formula & symmetry & theory & result \\
\hline
Zr$_2$V$_3$Ge$_4$ & Pnma & r²SCAN & electrons per atom (filled shells, Zr 4d) 3.2; band centre from the Fermi level (filled shells, Zr 4d) -2.66 eV; electrons per atom (filled shells, V 3d) 4.0; band centre from the Fermi level (filled shells, V 3d) -1.92 eV; electrons per atom (filled shells, Ge 4s) 1.3; band centre from the Fermi level (filled shells, Ge 4s) -9.63 eV \\
Ti$_2$W$_3$As$_4$ & Cm & r²SCAN & electrons per atom (filled shells, As 4p) 3.5; band centre from the Fermi level (filled shells, As 4p) -4.14 eV \\
C$_{15}$H$_{30}$O$_4$ & P1 & r2SCAN+rVV10 & electrons per atom (filled shells, C 2p) 3.0; band centre from the valence band top (filled shells, C 2p) -4.09 eV; electrons per atom (filled shells, H 1s) 0.7; band centre from the valence band top (filled shells, H 1s) -4.69 eV; electrons per atom (filled shells, O 2p) 4.8; band centre from the valence band top (filled shells, O 2p) -3.47 eV \\
Y2PtAu3Al4 & P-4m2 & r²SCAN & electrons per atom (filled shells, Al 3p) 2.4; band centre from the Fermi level (filled shells, Al 3p) -3.44 eV \\
V$_2$IrAl & F-43m & r²SCAN & electrons per atom (filled shells, V 3d) 3.9; band centre from the Fermi level (filled shells, V 3d) -2.09 eV; electrons per atom (filled shells, Ir 5d) 8.0; band centre from the Fermi level (filled shells, Ir 5d) -3.95 eV; electrons per atom (filled shells, Al 3p) 2.5; band centre from the Fermi level (filled shells, Al 3p) -3.82 eV \\
C14H17FO4 & P-1 & r2SCAN+rVV10 & electrons per atom (filled shells, F 2p) 5.2; band centre from the valence band top (filled shells, F 2p) -5.91 eV \\
La$_7$Pt$_2$S$_2$ & Imm2 & r²SCAN & electrons per atom (filled shells, S 3p) 4.6; band centre from the Fermi level (filled shells, S 3p) -4.43 eV \\
Zr$_2$TaAlB$_8$ & P6/mmm & r²SCAN & electrons per atom (filled shells, Zr 4d) 3.0; band centre from the Fermi level (filled shells, Zr 4d) -3.83 eV; electrons per atom (filled shells, Ta 5d) 3.9; band centre from the Fermi level (filled shells, Ta 5d) -5.04 eV; electrons per atom (filled shells, Al 3p) 1.4; band centre from the Fermi level (filled shells, Al 3p) -8.27 eV \\
Y$_2$Pt$_8$Sb & Amm2 & r²SCAN & electrons per atom (filled shells, Sb 5p) 3.3; band centre from the Fermi level (filled shells, Sb 5p) -4.60 eV \\
ScTiCu$_4$GaAl & P4/mmm & r²SCAN & electrons per atom (filled shells, Ga 4s) 1.2; band centre from the Fermi level (filled shells, Ga 4s) -7.55 eV; electrons per atom (filled shells, Ga 4p) 3.0; band centre from the Fermi level (filled shells, Ga 4p) -3.56 eV; electrons per atom (filled shells, Al 3p) 2.9; band centre from the Fermi level (filled shells, Al 3p) -3.20 eV \\
CeCmV$_2$O$_8$ & I-4m2 & r2SCAN+U & electrons per atom (filled shells, Cm 5f) 7.1; band centre from the valence band top (filled shells, Cm 5f) -2.84 eV; electrons per atom (filled shells, V 3d) 2.9; band centre from the valence band top (filled shells, V 3d) -5.86 eV; electrons per atom (filled shells, O 2p) 4.8; band centre from the valence band top (filled shells, O 2p) -4.86 eV \\
La3AgZn2 & P4/mmm & r²SCAN & electrons per atom (filled shells, La 5d) 2.5; band centre from the Fermi level (filled shells, La 5d) -1.53 eV; electrons per atom (filled shells, La 4f) 0.1; band centre from the Fermi level (filled shells, La 4f) -1.08 eV; electrons per atom (filled shells, Ag 4d) 9.7; band centre from the Fermi level (filled shells, Ag 4d) -5.02 eV \\